Calculated properties

NaSrCdBi [F-43m, No. 216]; SevenNet-0 (machine-learned potential); bulk elastic modulus: 25 GPa
CdSrBiAsO6 [R3, No. 146]; DFT (PBEsol); bulk elastic modulus: 138 GPa
LiBaScP2 [I-4m2, No. 119]; MACE-MPA-0 (machine-learned potential); bulk elastic modulus: 50 GPa
LaGa6AlN8 [P-42m, No. 111]; DFT (PBEsol); bulk elastic modulus: 167 GPa
ZrNiSi2 [P4/nmm, No. 129]; DFT (PBEsol); bulk elastic modulus: 144 GPa
Na2TiO3 [Imm2]; PET-MAD-S 1.6 (machine-learned potential); bulk elastic modulus: 67 GPa
InGaAl2SbAs3 [Cm, No. 8]; MACE-MPA-0 (machine-learned potential); bulk elastic modulus: 60 GPa
LuMgNO [P4/mmm]; DFT (PBEsol); bulk elastic modulus: 167 GPa